Calculated properties

We ran PBE on the (110) surface of Fe2CoNi (space group P4/mmm) (8.2 Å film) and found that its magnetic moment per atom is 2.0 μB per atom.
We ran LDA on fcc cobalt(111) (6.1 Å thick film) and found that its magnetic moment per atom is 1.7 μB per atom.
When BeCoNiGe(110) (space group F-43m) (3.9 Å thick film) is calculated with PBE, the magnetic moment per atom is 0.0 μB per atom.
We ran LDA on the (10-10) surface of MnZnTe2 (space group P-3m1) (3.6 Å film) and found that its magnetic moment per atom is 1.1 μB per atom.
We ran LDA (VWN) on CuAu-type NiPt and found that its magnetic moment per atom is 0.5 μB per atom. Measurements on NiPt (disordered, Fm-3m) find a saturation moment per atom of 0.25 μB (disordered, vibrating sample magnetometer).
When MgMnGe(100) (space group P4/nmm) (9.7 Å thick film) is calculated with r²SCAN, the magnetic moment per atom is 1.2 μB per atom.
When LiMnVO4 (space group Cmcm) is calculated with r²SCAN (remark: not the ground state), the magnetic moment per atom is 0.7 μB per atom.
When HfCoNiSi2 (space group I-4m2) is calculated with LDA, the magnetic moment per atom is 0.0 μB per atom.